Formula; Functional; Smallest bond length between Br of the adsorbate and Ti of the surface [Å]; Internal C-H bond length of the adsorbate [Å]; Internal C-Br bond length of the adsorbate [Å]
CH3Br adsorbed on Si/Ti-terminated C54-TiSi2(131) (axes a < b < c); rev-vdW-DF2; 2.65; 1.09; 1.99